Relaxed structures from a DFT study of an ordered monolayer of the phosphonic acid C8H19O3P (R-PO(OH)2 → RPO3H* + H*, R = octyl, H* on a surface anion) on bare tetragonal SrTiO3(001), TiO2-ended

They can include metastable forms, forms that only their symmetry keeps from distorting, and reference structures, such as a clean host or a free molecule. Many lattices were held, and may come from another functional. Learned potentials proposed many of the starting structures, and made any amorphous part.

A slab (16 C, 38 H, 54 O, 2 P, 12 Sr and 18 Ti atoms), relaxed in rev-vdW-DF2 with the first 30 atoms held:
140
Lattice="-5.5023 11.0046 0 -5.5023 -5.5023 0 0 0 42" pbc="T T F"
O -4.134 -4.062 1.019
O -6.871 -1.326 1
O -4.126 -1.311 1.007
O -1.369 -1.326 1
O -6.892 1.425 1.011
O -4.134 1.44 1.019
O -1.39 1.425 1.011
O -9.629 4.192 1.007
O -6.871 4.176 1
O -4.126 4.192 1.007
O -6.892 6.927 1.011
O -4.134 6.943 1.019
Ti -5.51 -0.082 1.092
Ti -8.258 2.672 1.094
Ti -2.755 2.672 1.094
Ti -5.51 5.42 1.092
Ti -8.258 8.175 1.094
Ti -5.51 10.922 1.092
Sr -5.503 -2.794 2.84
Sr -2.763 -0.042 2.839
Sr -5.503 2.709 2.84
Sr -8.266 5.46 2.839
Sr -2.763 5.46 2.839
Sr -5.503 8.211 2.84
O -2.747 -2.715 2.94
O -5.512 0.015 2.94
O -0.01 0.015 2.94
O -8.249 2.787 2.94
O -2.747 2.787 2.94
O -5.512 5.518 2.94
O -6.792 1.429 4.838
O -1.296 1.469 4.812
O -6.82 6.974 4.834
O -1.449 -1.299 4.926
Ti -5.536 -0.015 4.875
O -4.055 1.313 4.87
O -6.933 4.194 4.914
O -9.558 6.833 4.9
O -4.066 6.826 4.869
Ti -8.267 8.206 4.879
O -4.185 -1.421 4.995
O -6.918 -1.3 5.018
Ti -0.044 -0.018 4.969
Ti -8.282 2.718 4.951
Ti -2.763 2.688 4.975
O -9.684 4.079 5.006
O -4.169 4.082 5.013
Ti -5.542 5.489 4.952
Sr -5.596 2.799 6.828
Sr -2.85 5.515 6.825
Sr -5.54 -2.812 6.895
Sr -2.75 -0.045 6.853
O -5.447 0.195 6.933
O -0.111 0.155 6.871
O -2.659 2.531 6.919
O -8.123 2.615 6.853
Sr -8.302 5.443 6.873
O -5.602 5.659 6.862
O -8.179 8.197 6.902
Sr -5.526 8.207 6.892
O -4.195 4.021 8.443
O -9.674 4.044 8.452
Ti -2.818 -2.793 8.734
O -6.944 -1.242 8.69
Ti -5.542 -0.008 8.724
O -6.929 4.244 8.692
O -3.962 6.795 8.732
O -1.45 -1.213 8.781
O -9.492 6.822 8.788
O -4.21 -1.445 8.867
Ti -8.306 2.652 8.895
Ti -2.815 2.973 8.877
Ti -5.651 5.493 8.9
Ti -5.443 10.825 8.904
O -3.801 1.146 9.093
O -6.602 1.533 9.105
O -6.713 7.064 9.112
O -1.116 1.6 9.215
H -3.181 0.59 9.614
H -5.979 -3.346 9.71
H -5.953 2.272 10.539
H -5.98 7.72 10.565
O -5.128 5.032 10.743
O -8.731 3.115 10.765
O -3.192 3.305 10.796
O -10.537 4.977 10.807
O -5.582 2.593 11.429
P -10.011 3.666 11.428
P -4.533 3.776 11.408
O -5.654 8.077 11.456
H -7.696 4.891 12.617
H -3.338 6.101 12.582
H -7.666 -0.696 12.839
H -9.01 6.059 12.797
C -9.611 4.007 13.14
C -4.218 4.189 13.123
C -8.578 5.142 13.235
C -3.1 5.239 13.232
H -5.164 4.567 13.549
H -9.222 3.075 13.586
H -3.953 3.263 13.663
H -5.041 9.771 13.668
H -7.245 1.969 14.091
H -6.361 6.519 14.11
H -7.753 7.532 14.483
H -6.261 0.584 14.557
C -8.143 5.413 14.675
C -2.886 5.716 14.668
C -7.18 1.141 14.823
C -7.214 6.622 14.808
H -3.8 6.232 15.022
H -7.641 4.513 15.081
H -2.756 4.84 15.333
H -9.037 5.574 15.307
H -5.737 3.346 15.7
H -5.023 8.081 15.707
C -7.046 1.707 16.238
C -6.697 6.812 16.235
H -6.478 8.963 16.183
H -4.892 1.903 16.27
C -5.861 8.077 16.43
H -7.935 2.325 16.467
C -5.782 2.537 16.455
H -6.095 5.929 16.523
H -7.554 6.833 16.936
H -7.062 0.875 16.969
H -9.186 4.103 17.358
H -4.264 4.73 17.356
C -5.304 8.225 17.846
C -5.687 3.15 17.853
H -10.686 4.901 17.876
H -3.511 3.245 17.977
H -6.547 3.827 18.01
C -4.382 3.912 18.085
C -10.037 4.027 18.054
H -4.644 7.365 18.067
H -5.788 2.349 18.608
H -6.136 8.164 18.572
H -9.64 4.107 19.077
H -4.343 4.355 19.092
